First-principles data

Compound; Symmetry; Case; Theory; Remark; Result
Co2PdFe4; I4mm; -; HSE06 hybrid DFT; -; computed bandgap 0.00 eV
Rb2Pt3S4; Fmmm; -1% biaxial strain in the (001) plane; DFT (PBEsol); without LO-TO splitting; maximum zone-center phonon frequency (no LO-TO splitting) 390 cm-1
Ge3Se2Te; P3m1; -; rev-vdW-DF2; -; V/N 24.5 Å³/atom
Hf4Co2Cu; R-3m; -; DFT (PBEsol); -; V/N 16.9 Å³/atom
Mn7Ni; Pmmm; +3% biaxial strain in the (001) plane; DFT (PBEsol); doubtful; "unit-cell parameter a 2.546 Å; unit-cell parameter b 5.088 Å; lattice parameter c 6.719 Å; mass density 8.457 g cm⁻³; mean distance to the closest neighbouring atom 2.453 Å; minimum first-shell distance around Ni 2.472 Å"
AgAuSnO2; C2/c; -; PBE0; -; computed bandgap 2.13 eV
ZrTiN2; C2; -1.5% biaxial strain in the (010) plane; HSEsol; -; computed bandgap 0.00 eV
MnN2O2; P-3m1; -; rev-vdW-DF2; -; maximum site-projected spin moment 2.864 μ_B